Relaxed structures from a DFT study of H at the Σ5 (210)[001] symmetric tilt grain boundary in fcc Au

They can include metastable forms and reference structures, such as a clean host or a free molecule. Learned potentials proposed many of the starting structures, and made any amorphous part.

A slab (Au115), relaxed in r2SCAN with the first 14 atoms held:
115
Lattice="8.249 0 0 0 9.2226 0 0 0 39.73" pbc="T T F"
Au 5.315 1.647 18.042
Au 1.077 1.665 17.986
Au 7.352 6.333 17.99
Au 7.306 3.704 18.808
Au 3.163 5.833 18.756
Au 1.633 8.233 18.85
Au 4.664 8.226 18.872
Au 1.645 3.607 19.847
Au 4.696 3.619 19.857
Au 7.263 8.276 19.896
Au 3.159 1.224 19.983
Au 7.234 1.705 20.655
Au 1.012 6.257 20.672
Au 5.258 6.273 20.717
Au 3.149 2.597 7.222
Au 7.385 2.604 7.243
Au 1.141 7.197 7.242
Au 1.147 4.47 7.844
Au 5.264 4.274 7.921
Au 3.126 9.013 7.88
Au 7.408 9.014 7.881
Au 5.264 1.467 8.598
Au 3.353 6.221 8.569
Au 7.177 6.217 8.559
Au 1.148 1.663 8.858
Au 5.268 8.066 9.551
Au 3.171 3.628 9.817
Au 7.362 3.63 9.832
Au 1.141 8.181 9.823
Au 3.268 0.829 10.635
Au 7.262 0.831 10.627
Au 5.267 5.441 10.621
Au 1.142 5.473 10.675
Au 3.231 7.259 11.511
Au 7.299 7.265 11.525
Au 1.148 2.661 11.608
Au 5.256 2.673 11.561
Au 5.266 9.103 12.434
Au 3.215 4.522 12.532
Au 7.311 4.53 12.531
Au 1.131 9.119 12.465
Au 3.207 1.746 13.43
Au 7.311 1.762 13.392
Au 1.133 6.363 13.442
Au 5.263 6.357 13.428
Au 3.209 8.172 14.264
Au 7.312 8.172 14.322
Au 1.145 3.61 14.368
Au 5.254 3.602 14.384
Au 1.078 0.823 15.177
Au 5.31 0.819 15.204
Au 7.314 5.42 15.287
Au 3.202 5.485 15.326
Au 7.312 2.656 16.185
Au 3.211 2.757 16.225
Au 1.172 7.268 16.218
Au 5.227 7.271 16.242
Au 3.184 0.046 16.846
Au 7.318 9.058 17.134
Au 1.224 4.53 17.157
Au 5.159 4.564 17.186
Au 1.154 9.149 21.529
Au 7.26 4.436 21.583
Au 5.121 9.133 21.559
Au 3.146 4.649 21.863
Au 1.095 2.652 22.457
Au 5.173 2.65 22.478
Au 7.274 7.256 22.536
Au 3.122 7.364 22.498
Au 3.132 0.88 23.338
Au 7.269 0.815 23.379
Au 1.027 5.432 23.504
Au 5.257 5.438 23.52
Au 1.081 8.212 24.348
Au 5.197 8.209 24.348
Au 3.14 3.57 24.446
Au 7.267 3.56 24.384
Au 1.09 1.741 25.251
Au 5.195 1.742 25.252
Au 3.142 6.353 25.29
Au 7.273 6.359 25.348
Au 7.266 9.144 26.136
Au 3.145 9.132 26.171
Au 1.071 4.507 26.262
Au 5.223 4.506 26.266
Au 7.274 2.672 27.133
Au 1.109 7.279 27.126
Au 5.186 7.281 27.127
Au 3.148 2.68 27.173
Au 1.089 0.86 28.009
Au 5.211 0.858 28.005
Au 3.151 5.383 28.095
Au 7.273 5.378 28.155
Au 7.275 8.18 28.873
Au 3.148 8.192 28.992
Au 1.102 3.599 29.089
Au 5.202 3.597 29.091
Au 1.104 6.341 29.843
Au 5.194 6.341 29.844
Au 3.151 1.807 29.894
Au 7.277 1.828 29.873
Au 1.028 9.104 30.621
Au 5.272 9.106 30.618
Au 7.275 4.471 31.239
Au 1.797 4.401 31.818
Au 4.506 4.405 31.829
Au 3.152 6.898 31.914
Au 0.411 2.141 32.386
Au 5.889 2.14 32.382
Au 0.394 6.673 32.545
Au 5.91 6.674 32.542
Au 3.15 2.139 32.713
Au 7.275 9.025 32.829
Au 1.789 9.007 33.257
Au 4.51 9.006 33.254

A slab (Au115H), relaxed in r2SCAN with the first 14 atoms held:
116
Lattice="8.249 0 0 0 9.2226 0 0 0 39.73" pbc="T T F"
Au 5.315 1.647 18.042
Au 1.077 1.665 17.986
Au 7.352 6.333 17.99
Au 7.306 3.704 18.808
Au 3.163 5.833 18.756
Au 1.633 8.233 18.85
Au 4.664 8.226 18.871
Au 1.645 3.607 19.847
Au 4.696 3.619 19.857
Au 7.263 8.276 19.896
Au 3.159 1.224 19.983
Au 7.235 1.705 20.655
Au 1.012 6.257 20.672
Au 5.258 6.273 20.717
H 0.245 3.72 6.447
Au 3.217 2.551 7.23
Au 7.364 2.609 7.189
Au 1.119 7.234 7.216
Au 1.245 4.494 7.685
Au 3.139 9.015 7.884
Au 7.409 9.025 7.875
Au 5.255 4.307 7.964
Au 5.321 1.476 8.612
Au 3.305 6.226 8.599
Au 7.206 6.224 8.621
Au 1.152 1.664 8.864
Au 5.253 8.057 9.555
Au 3.14 3.63 9.812
Au 7.345 3.603 9.845
Au 1.141 8.171 9.817
Au 3.278 0.825 10.624
Au 7.267 0.825 10.633
Au 5.267 5.435 10.64
Au 1.117 5.454 10.621
Au 3.218 7.253 11.519
Au 7.305 7.266 11.535
Au 1.141 2.663 11.601
Au 5.234 2.669 11.574
Au 5.268 9.1 12.431
Au 3.206 4.524 12.529
Au 7.312 4.532 12.546
Au 1.132 9.121 12.461
Au 3.194 1.743 13.429
Au 7.311 1.762 13.393
Au 1.134 6.358 13.426
Au 5.259 6.355 13.43
Au 3.207 8.174 14.262
Au 7.309 8.171 14.322
Au 1.147 3.61 14.363
Au 5.253 3.602 14.386
Au 1.072 0.82 15.182
Au 5.305 0.823 15.201
Au 7.316 5.422 15.295
Au 3.2 5.487 15.332
Au 7.312 2.654 16.185
Au 3.212 2.758 16.224
Au 1.169 7.269 16.213
Au 5.225 7.273 16.241
Au 3.183 0.045 16.846
Au 7.314 9.058 17.135
Au 1.221 4.527 17.155
Au 5.159 4.565 17.188
Au 1.157 9.142 21.53
Au 7.263 4.432 21.581
Au 5.121 9.131 21.559
Au 3.146 4.644 21.865
Au 1.098 2.644 22.454
Au 5.175 2.645 22.479
Au 7.275 7.25 22.535
Au 3.126 7.357 22.5
Au 3.134 0.872 23.341
Au 7.272 0.806 23.378
Au 1.028 5.423 23.506
Au 5.262 5.428 23.52
Au 1.085 8.201 24.349
Au 5.201 8.198 24.348
Au 7.271 3.549 24.384
Au 3.144 3.559 24.446
Au 1.094 1.728 25.25
Au 5.2 1.729 25.254
Au 3.146 6.34 25.29
Au 7.276 6.346 25.349
Au 7.271 9.129 26.137
Au 3.149 9.117 26.173
Au 1.075 4.491 26.262
Au 5.228 4.491 26.267
Au 7.278 2.655 27.134
Au 1.113 7.262 27.127
Au 5.191 7.264 27.128
Au 3.153 2.662 27.173
Au 1.094 0.841 28.009
Au 5.217 0.839 28.008
Au 3.156 5.363 28.095
Au 7.279 5.36 28.156
Au 7.28 8.16 28.875
Au 3.154 8.172 28.992
Au 1.107 3.578 29.089
Au 5.209 3.576 29.091
Au 1.111 6.319 29.845
Au 5.199 6.319 29.845
Au 3.156 1.788 29.896
Au 7.283 1.806 29.875
Au 1.035 9.082 30.621
Au 5.276 9.084 30.621
Au 7.283 4.444 31.239
Au 1.805 4.373 31.817
Au 4.514 4.376 31.829
Au 3.159 6.869 31.917
Au 0.418 2.114 32.389
Au 5.897 2.112 32.387
Au 0.401 6.645 32.547
Au 5.918 6.646 32.544
Au 3.158 2.112 32.717
Au 7.283 8.996 32.831
Au 1.797 8.978 33.256
Au 4.518 8.977 33.257

A slab (Au116H), relaxed in r2SCAN with the first 14 atoms held:
117
Lattice="8.249 0 0 0 9.2226 0 0 0 39.73" pbc="T T F"
Au 5.315 1.647 18.042
Au 1.077 1.665 17.986
Au 7.352 6.333 17.99
Au 7.306 3.704 18.808
Au 3.163 5.833 18.756
Au 1.633 8.233 18.85
Au 4.664 8.226 18.871
Au 1.645 3.607 19.847
Au 4.696 3.619 19.857
Au 7.263 8.276 19.896
Au 3.159 1.224 19.983
Au 7.235 1.705 20.655
Au 1.012 6.257 20.672
Au 5.258 6.273 20.717
Au 1.115 0.779 6.446
Au 1.077 7.276 7.124
Au 3.091 2.598 7.159
Au 7.387 2.58 7.172
H 4.28 5.62 7.275
Au 5.28 4.292 7.739
Au 1.084 4.527 7.813
Au 3.274 8.997 7.84
Au 7.199 8.969 7.818
Au 7.209 6.236 8.62
Au 3.245 6.261 8.579
Au 5.249 1.591 8.684
Au 1.143 1.777 9.032
Au 5.257 8.09 9.596
Au 3.218 3.618 9.8
Au 7.275 3.615 9.789
Au 1.15 8.172 9.777
Au 7.279 0.786 10.635
Au 1.144 5.441 10.623
Au 5.261 5.433 10.63
Au 3.259 0.794 10.65
Au 3.224 7.229 11.487
Au 7.305 7.245 11.511
Au 5.255 2.646 11.575
Au 1.132 2.686 11.654
Au 3.216 4.518 12.523
Au 7.319 4.524 12.518
Au 1.129 9.112 12.458
Au 5.264 9.085 12.454
Au 3.206 1.734 13.44
Au 7.298 1.749 13.405
Au 1.13 6.348 13.419
Au 5.262 6.345 13.446
Au 3.196 8.157 14.242
Au 7.317 8.158 14.309
Au 1.151 3.606 14.371
Au 5.254 3.598 14.373
Au 1.073 0.818 15.181
Au 5.309 0.81 15.218
Au 7.314 5.415 15.286
Au 3.199 5.482 15.333
Au 3.217 2.75 16.228
Au 7.311 2.657 16.185
Au 1.166 7.262 16.213
Au 5.227 7.269 16.246
Au 3.179 0.03 16.837
Au 7.32 9.056 17.13
Au 1.223 4.525 17.154
Au 5.16 4.559 17.186
Au 1.153 9.149 21.529
Au 7.261 4.435 21.581
Au 5.122 9.134 21.56
Au 3.146 4.649 21.863
Au 1.097 2.652 22.455
Au 5.172 2.651 22.478
Au 7.274 7.257 22.536
Au 3.123 7.365 22.496
Au 3.133 0.881 23.341
Au 7.269 0.816 23.382
Au 1.028 5.434 23.504
Au 5.259 5.439 23.52
Au 1.084 8.214 24.35
Au 5.199 8.21 24.347
Au 3.142 3.572 24.448
Au 7.27 3.562 24.383
Au 1.093 1.743 25.251
Au 5.198 1.745 25.253
Au 3.144 6.357 25.29
Au 7.275 6.362 25.347
Au 7.268 9.146 26.139
Au 3.148 9.136 26.174
Au 1.074 4.51 26.264
Au 5.226 4.509 26.266
Au 7.277 2.675 27.133
Au 1.112 7.283 27.127
Au 5.19 7.285 27.127
Au 3.152 2.682 27.176
Au 1.093 0.863 28.011
Au 5.214 0.862 28.008
Au 3.156 5.386 28.095
Au 7.277 5.381 28.152
Au 7.279 8.186 28.876
Au 3.154 8.196 28.994
Au 1.106 3.602 29.092
Au 5.207 3.601 29.093
Au 1.108 6.345 29.842
Au 5.2 6.346 29.843
Au 3.156 1.811 29.899
Au 7.281 1.83 29.874
Au 1.034 9.106 30.625
Au 5.276 9.11 30.623
Au 7.282 4.48 31.236
Au 1.804 4.411 31.818
Au 4.513 4.415 31.832
Au 3.158 6.91 31.915
Au 0.418 2.15 32.383
Au 5.895 2.149 32.382
Au 0.4 6.685 32.541
Au 5.916 6.685 32.541
Au 3.157 2.15 32.718
Au 7.281 9.035 32.834
Au 1.795 9.018 33.262
Au 4.516 9.017 33.26

A slab (Au116H), relaxed in r2SCAN with the first 14 atoms held:
117
Lattice="8.249 0 0 0 9.2226 0 0 0 39.73" pbc="T T F"
Au 5.315 1.647 18.042
Au 1.077 1.665 17.986
Au 7.352 6.333 17.99
Au 7.306 3.704 18.808
Au 3.163 5.833 18.756
Au 1.633 8.233 18.85
Au 4.664 8.226 18.871
Au 1.645 3.607 19.847
Au 4.696 3.619 19.857
Au 7.263 8.276 19.896
Au 3.159 1.224 19.983
Au 7.235 1.705 20.655
Au 1.012 6.257 20.672
Au 5.258 6.273 20.717
H 1.135 5.617 6.347
Au 1.132 0.762 6.475
Au 3.171 2.55 7.142
Au 1.123 7.227 7.056
Au 7.352 2.562 7.159
Au 1.148 4.463 7.678
Au 5.259 4.276 7.899
Au 3.265 8.945 7.861
Au 7.25 8.944 7.858
Au 3.313 6.222 8.624
Au 7.202 6.216 8.624
Au 5.258 1.536 8.689
Au 1.138 1.833 9.01
Au 5.259 8.074 9.598
Au 1.132 8.201 9.736
Au 3.19 3.631 9.791
Au 7.327 3.629 9.805
Au 7.269 0.81 10.646
Au 5.258 5.429 10.639
Au 1.132 5.462 10.605
Au 3.245 0.81 10.652
Au 3.195 7.248 11.492
Au 7.319 7.252 11.504
Au 5.249 2.659 11.576
Au 1.143 2.693 11.655
Au 1.127 9.114 12.45
Au 5.26 9.083 12.441
Au 3.208 4.522 12.535
Au 7.308 4.529 12.531
Au 3.206 1.737 13.444
Au 7.305 1.754 13.402
Au 5.256 6.349 13.425
Au 1.131 6.353 13.418
Au 3.195 8.164 14.25
Au 7.316 8.163 14.304
Au 1.142 3.612 14.371
Au 5.252 3.597 14.388
Au 1.073 0.82 15.185
Au 5.309 0.811 15.205
Au 7.31 5.421 15.287
Au 3.201 5.487 15.334
Au 7.31 2.654 16.188
Au 3.209 2.755 16.232
Au 1.167 7.266 16.212
Au 5.229 7.271 16.235
Au 3.183 0.037 16.841
Au 7.317 9.056 17.129
Au 1.22 4.53 17.153
Au 5.159 4.564 17.188
Au 1.154 9.145 21.53
Au 7.261 4.433 21.583
Au 5.121 9.133 21.559
Au 3.146 4.647 21.864
Au 1.096 2.648 22.454
Au 5.173 2.648 22.481
Au 7.274 7.253 22.536
Au 3.124 7.361 22.499
Au 3.133 0.877 23.342
Au 7.269 0.812 23.38
Au 1.028 5.429 23.505
Au 5.259 5.433 23.521
Au 5.199 8.205 24.346
Au 3.142 3.566 24.447
Au 7.27 3.556 24.384
Au 1.084 8.209 24.351
Au 1.092 1.737 25.25
Au 5.198 1.738 25.256
Au 3.144 6.35 25.29
Au 7.275 6.355 25.348
Au 7.268 9.138 26.138
Au 3.148 9.127 26.175
Au 1.074 4.501 26.264
Au 5.226 4.501 26.269
Au 7.277 2.665 27.134
Au 1.112 7.273 27.128
Au 5.19 7.275 27.127
Au 3.151 2.673 27.176
Au 1.093 0.853 28.01
Au 5.214 0.851 28.01
Au 3.155 5.376 28.096
Au 7.278 5.371 28.155
Au 7.278 8.174 28.876
Au 3.154 8.185 28.996
Au 1.105 3.591 29.091
Au 5.207 3.59 29.094
Au 1.109 6.333 29.844
Au 5.2 6.333 29.845
Au 3.155 1.8 29.9
Au 7.281 1.819 29.875
Au 1.032 9.095 30.624
Au 5.277 9.097 30.625
Au 7.285 4.465 31.24
Au 1.807 4.395 31.818
Au 4.516 4.398 31.832
Au 3.161 6.892 31.919
Au 0.421 2.134 32.385
Au 5.898 2.133 32.387
Au 0.403 6.667 32.546
Au 5.919 6.668 32.544
Au 3.16 2.134 32.719
Au 7.284 9.018 32.835
Au 1.799 9.001 33.26
Au 4.519 9.001 33.263
